| Formula | Space group | Case | Functional | Remark | Result |
|---|---|---|---|---|---|
| O14Rb3V5 | P31m | - | r2SCAN+rVV10 | - | enthalpy of formation -2.58 eV/atom |
| O3SbZn | R3 | - | DFT-r2SCAN | - | enthalpy of formation -1.40 eV/atom |
| YNiSb | F-43m | - | r2SCAN+rVV10 | - | magnetization M 0.00 μ_B/atom |
| ordered Mg0.75Zn0.25Te | I-42m | temperature: 300 | DFT-r2SCAN | - | max. principal κ_L (300 K, BTE, r2SCAN) 12.15 W/(m K); average lattice thermal conductivity κ_L at 300 K without isotope scattering (Boltzmann transport equation, r2SCAN) 12.50 W/(m K); 4-phonon to total scattering rate ratio for heat-carrying modes (phonon BTE, r2SCAN, 300 K) 17.5 %; Λ at κ_cum/κ_L = 0.5 (r2SCAN phonon BTE, 300 K) 235.8 nm; lattice thermal conductivity along the a axis at 300 K from the Boltzmann transport equation with r2SCAN 12.15 W/(m K); lattice thermal cond. κ_latt ∥ b (T = 300 K, r2SCAN, Boltzmann eq.) 12.15 W/(m K) |
| GaNi3 | Pm-3m | - | DFT-r2SCAN | - | modulus of rigidity 91 GPa; tensile modulus 237 GPa |
| CrB-type scandium monosilicide | Cmcm | - | DFT-r2SCAN | - | modulus of rigidity 76 GPa; tensile modulus 185 GPa |
| Ca3Ge3Zn | Imm2 | spin-orbit: if heavy | phonons alone in r2SCAN, at 300 K | - | intrinsic (phonon-limited) resistivity ρ at 300 K 66.43 μΩ·cm; electron mean free path λ at 300 K (r2SCAN, with any SOC correction) 5.9 nm |
| KAs | P212121 | - | DFT-HSE06 | - | magnetization M 0.00 μ_B/atom |
| monoclinic zirconium molybdate | C2/c | - | DFT-HSE06 | - | calculated minimum direct band gap 4.45 eV; calculated band gap in the presence of spin-orbit coupling 4.35 eV |
| AlCl2I | C2/m | carriers: electrons | DFT-HSE06 | - | HSE06 electron effective mass along the lightest direction 0.44 m0; largest principal electron effective mass (HSE06) 0.60 m0; m*_DOS,e (HSE06) 0.52 m0; assured conduction-band density of states effective mass at the HSE06 level 0.52 m0; N_v*K* (electrons, HSE06) 1; assured electron Fermi-surface complexity factor N_v*K* at the HSE06 level 1 |
| AsCl2F | Pnma | - | DFT-HSE06 | - | calculated minimum direct band gap 5.48 eV |
| GeTeZr | P4/nmm | - | DFT-PBEsol | - | ρ(300 K) for 8 nm × 8 nm wire 62.9 μΩ·cm |
| AgGaSe4Zn2 | I-42m | temperature: 300, grain: 20, mass of: Ag, mass: 63.5 | Boltzmann equation in the hybrid HSE06, with Ag's mass set to 63.5 | - | orientationally averaged κ_ph at T = 300 K from the BTE with HSE06 force constants and an artificial mass for one element 4.76 W/(m K); phonon thermal conductivity κ_ph in the best heat-conducting direction at 300 K from HSE06 Boltzmann transport, with the mass of one atomic species altered 4.80 W/(m K); HSE06 Boltzmann-transport lattice thermal conductivity κ_l along the poorest-conducting direction at 300 K after mass substitution on one element 4.70 W/(m K); κ_ph along the most conductive direction divided by κ_ph along the least conductive at 300 K (Peierls–Boltzmann equation, HSE06, one element's mass artificially changed) 1.02; average isotopically pure lattice thermal conductivity at 300 K (BTE, HSE06, atomic mass of one element changed) 4.83 W/(m K); HSE06-BTE average phonon linewidth normalized by frequency at 300 K with mass substitution on one element 1.70 % |
| hafnium molybdate | P-3m1 | - | G0W0 with spin-orbit coupling | - | calculated band gap 5.53 eV |
| Ni15SbZn4 | P4/mmm | - | DFT-r2SCAN | the magnetic order is undecided | magnetization M 0.00 μ_B/atom |
| Sr2SbBr | R-3m | temperature: 900, bands: hse06, carriers: holes, doping: 19 | strained cells' levels (r2SCAN, without spin-orbit coupling) | - | deformation potential E_def of the valence band 1.9 eV |